DFT results

- alpha-TeO2 in P41212, -1% uniaxial strain along [001]: DFT-LDA elastic strain energy 0.796 meV/atom, σ (uniaxial, tension positive) -1.553 GPa
- Ag2MnSnS4 in I-4: HSE calculated Eg 1.9 eV [observed: Ag2MnSnS4 (monoclinic): band gap 2.0 eV]